Calculated properties

formula & symmetry & case & theory & remark & result & experiment \\
\hline
Zr$_{3}$GeO$_{8}$ & I$\bar{4}$2m & neutral V$_{Zr}$ center (4-fold site), 24-atom supercell, referenced to the pure elements & SCAN & doubtful: it includes the strain energy of another functional's geometry & defect formation energy 17.0 eV & - \\
Al$_{3}$GaP$_{4}$(010) & Cm & 3.9 Å thin film & PBE0@PBE & - & computed smallest direct gap 3.760 eV & - \\
CdZn$_{2}$Se$_{3}$(010) & Imm2 & 18.7 Å thin film & PBEsol+D3(BJ) & - & electron affinity 4.2 eV & - \\
Cu (copper) & - & (001)-oriented surface, 10.7 Å thin film & PBEsol & - & work function 4.6 eV & work function = 4.6 eV (single crystal, (001) face) \\
Cs$_{2}$TiBrI$_{5}$ & I4mm & - & optB88-vdW & - & volume 41 Å³ per atom & - \\
CuPt-ordered InGaSb$_{2}$(11$\bar{2}$0) & R3m & 6.8 Å thin film & PBE & - & ionization potential 4.6 eV & - \\
In2BiTe3 & P-3m1 & (10-10) surface, 15.3 Å film & PBE & - & computed band gap 0.0 eV & - \\
K$_{2}$TaNbO$_{6}$ & Fm$\bar{3}$m & Ru$_{Ta}$ center, 1-in-4 replacement & PBE & doubtful & largest spin moment on one atom 1.756 μB & - \\